formula, symmetry, system, method, remark, overall reaction energy per removed atom [eV]
"α-AlF₃(011̄2), 5c site", -, "reaction Al* + 3 F* + 3 NH3(g) → Al vacancy + Al(NH2)3(g) + 3 HF(g) at a top Al atom (originally bonded to 5 F), surface area of 1.92 nm² per cell", r²SCAN+rVV10, this method missed its lab check on which materials etch, 8.75
fluorinated α-Al₂O₃ (0001) surface with an F coverage of 15.3 nm⁻², -, "reaction Al* + 3 F* + 2 HBr(g) → Al vacancy + AlFBr2(g) + 2 HF(g) at a top Al atom (originally bonded to 3 O and 3 F), surface area of 1.37 nm² per cell", HSE06-D3(BJ)//r²SCAN+rVV10, r2SCAN+rVV10 missed its lab check on which materials etch, 4.87
ZrF₄ (bulk), C2/c, etch reaction ZrF4(s) + Htfac(g) → ZrF3(tfac)(g) + HF(g) (tfac = trifluoroacetylacetonate), RPBE//r²SCAN+rVV10, only r2SCAN+rVV10 has a lab check's verdict, 0.59
β-ZrF₄(100) with one added ZrF₄ unit, -, "reaction Zr* + 4 F* + 3 Hhfac(g) → ZrF(hfac)3(g) + 3 HF(g) at the added Zr atom (originally bonded to 6 F), surface area of 1.54 nm² per cell", rev-vdW-DF2//r²SCAN+rVV10, r2SCAN+rVV10 missed its lab check on which materials etch, 1.15